We ran DFT-PBEsol on hydrogen atoms inserted at random interstitial positions in NiSi (Pnma, No. 62) (3.1 per 100 lattice sites) and found that its density of states at the Fermi level is 0.27 states/(eV atom).
We ran PBEsol on rescaled r²SCAN geometries on a self-supporting film (orientation (100), thickness 1.75 nm) of W (Im3̄m, No. 229) (11 atomic layers) and found that its density of states at the Fermi level is 0.688 states/(eV atom).